Calculated properties

* Sc<sub>2</sub>CS [R3m, No. 160]: PET-MAD-S 1.6 (machine-learned potential) G<sub>VRH</sub> 19.21 GPa, Young's modulus (Voigt–Reuss–Hill average) 53.32 GPa, C11 118.3 GPa, C12 60.59 GPa, C13 49.37 GPa, C33 158.5 GPa
* GaN, +2.4% biaxial strain parallel to (10-10): PBEsol+D3(BJ) computed direct band gap 1.562 eV; vs measured: unstrained GaN (P63mc): band gap = 3.39 eV (300 K)
* CdCl<sub>2</sub> [R-3m, No. 166]: vdW-DF-C09 minimum optical phonon frequency ω<sub>min</sub> at the Γ point (imaginary modes negative) 140.7 cm⁻¹
* Mn4Rh2C [Fd-3m]: DFT-PBE max. atomic spin moment m<sub>s</sub> 2.950 Bohr magnetons
* In<sub>2</sub>Ga<sub>6</sub>Se<sub>5</sub>S<sub>3</sub> [P3m1, No. 156]: PBE+D3(BJ) computed direct band gap 0.768 eV
* Ti2TaVSi4 [Pmmm]: DFT-PBEsol bulk modulus B 162 GPa
* Co<sub>3</sub>Ni<sub>2</sub>Si<sub>10</sub> [C2/m, No. 12]: GFN1-xTB (tight binding) minimum optical phonon frequency ω<sub>min</sub> at the Γ point (imaginary modes negative) 32.78 cm⁻¹
* RhCo [P-6m2]: DFT-PBE volume 13 A^3/atom
* Al2GaInN4 [I-4]: PET-OMat-S (machine-learned potential) volume 12 A^3/atom
* TaZn<sub>2</sub> [Cmmm, No. 65], uniaxial [001] strain of -1.6%: PW91 computed band gap 0.0 eV
* MgZn<sub>4</sub>S<sub>5</sub> [R3m, No. 160], +1.5% biaxial strain parallel to (0001): DFT-PBE (remark: without LO-TO splitting) highest-frequency Γ mode without LO–TO splitting 373 cm⁻¹
* TaNbO<sub>5</sub> [I4mm, No. 107]: SevenNet-l3i5 (machine-learned potential) formation energy -2.6 eV per atom